Nb$_3$Co$_3$Ge$_2$Si (P$\bar{6}$2m) by PET-OMat-S (machine-learned potential) => compression modulus 188 GPa
Al$_2$Se$_3$S$_2$ (Cm), lattice parameters set to Ga$_2$Se$_3$S$_2$ values by PBEsol => compression modulus 25 GPa
ZnSc$_2$GeN$_4$ (I$\bar{4}$2m), lattice parameters set to ZnGa$_2$GeN$_4$ values by PBEsol => compression modulus 253 GPa
ordered AlSe$_{0.5}$S$_{0.5}$ (P2$_1$/m), lattice parameters set to Ga$_2$SeS values by PET-OMAD-S+D3(BJ) (machine-learned potential) => compression modulus 45 GPa
HfFePtSi$_2$ (I$\bar{4}$m2), lattice parameters set to HfFeNiSi$_2$ values by PBEsol => compression modulus 302 GPa
FePTe (P2$_1$/c) by PBEsol => compression modulus 144 GPa
Ta$_5$Ru (Cmmm) by MACE-MPA-0 (machine-learned potential) => compression modulus 244 GPa
ordered InSe$_{0.5}$S$_{0.5}$ (P2$_1$/m) by rev-vdW-DF2 => compression modulus 27 GPa
KHgF$_3$ (Pm$\bar{3}$m) by PBEsol => compression modulus 58 GPa
C15 UIr$_2$ by r2SCAN (remark: doubtful) => compression modulus 222 GPa
SrMgCdSi$_2$ (P4$_2$/mmc) by PET-OMat-S (machine-learned potential) => compression modulus 52 GPa
TiNbSb (Pnma) by PET-OMat-S (machine-learned potential) => compression modulus 128 GPa